First-principles data

At the DFT-r2SCAN level, the (10-1) surface plane of Fe6SiB in P21/m shows a surface energy of 2.09 J/m2.
At the DFT-r2SCAN level, BeO in Pnma shows a net magnetic moment of 0.00 μB/atom.
At the DFT-r2SCAN level, HfCuAg2 in P4/nmm shows a formation energy of -0.06 eV/atom.
At the r2SCAN+U level, Cu2Au2TiO4 in P-1 shows a formation energy of -1.38 eV/atom.